{"formula": "C16H12F3N3O3S", "sg": "#2", "xc": "r2SCAN+rVV10", "mean C Bader volume [Å^3]": 9.8, "mean H Bader volume [Å^3]": 5.7, "mean O Bader volume [Å^3]": 18.2, "mean N Bader volume [Å^3]": 14.2, "mean S Bader volume [Å^3]": 4.8, "mean F Bader volume [Å^3]": 15.0}
{"formula": "FrRbHgF4", "sg": "I4mm", "xc": "HSE06 hybrid DFT", "calculated E_gap [eV]": 3.68}